According to r2SCAN meta-GGA, nickel monoaluminide (Pm-3m, cubic) (compression ∥ [111], all other σ$_{ij}$ = 0) (remark: past the first instability in r2SCAN) has a distance between the Ni-Al neighbours that the load stretches most (at 12% compressive strain) of 2.501 Å, a distance between the Ni-Al neighbours that the load stretches most (at 14% compressive strain) of 2.505 Å, a distance between the Ni-Al neighbours that the load stretches most (at 16% compressive strain) of 2.510 Å, a distance between the Ni-Al neighbours that the load stretches most (at 18% compressive strain) of 2.517 Å, a distance between the Ni-Al neighbours that the load stretches most (at 20% compressive strain) of 2.525 Å and a distance between the Ni-Al neighbours that the load stretches most (at 22% compressive strain) of 2.532 Å.